First-principles data

## Au₃Al₂GaSe₆ (C2/m, No. 12)
rMS-RPBEl results
remark: doubtful: the cells may differ in a second way, such as a distortion that only some of them made, so their differences needn't come from the stated change
energy of mixing from AuAlSe2 and AuGaSe2 in the R-3m structure: 1.282 meV/atom